DFT results

When the etch step (*O)2SiF2 + HF(g) + NH3(g) → (*O)SiF3 + *OH + NH3(g) (HF breaking the Si-O back bond, with NH3 as the proton's relay) on α-quartz SiO2(0001) with 9.7 geminal silanols per nm² (1.44 nm² cell) is calculated with ωB97M-V//r²SCAN+rVV10 (remark: not checked against measurements; a better way to the gas may need less), the energy to desorb the gaseous product is 0.57 eV.